First-principles data

Ba₃O₆W [P-1] / r2SCAN+U / shear modulus 34 GPa / Young's modulus 91 GPa
AlO₄Rb₅ [Pca2₁] / r2SCAN / shear modulus 10 GPa / Young's modulus 27 GPa
Al₄NiO₈Zn [F-43m] / r2SCAN+U / shear modulus 82 GPa / Young's modulus 219 GPa
AlCu₃ [P6₃/mmc] / r2SCAN / shear modulus 55 GPa / Young's modulus 147 GPa [observed: AlCu3 (bcc, Im-3m): Young's modulus 81.4 GPa (polycrystal, 873 K)]
N₂WZn [P6₃/mmc] / r2SCAN / shear modulus 126 GPa / Young's modulus 330 GPa
BiHfO₆V [P2₁2₁2] / r2SCAN / shear modulus 31 GPa / Young's modulus 84 GPa
Hf₃N₆TaTi₂ [C2/m] / r2SCAN / shear modulus 174 GPa / Young's modulus 436 GPa
O₄SiZn₂ [Pmn2₁] / r2SCAN / shear modulus 37 GPa / Young's modulus 99 GPa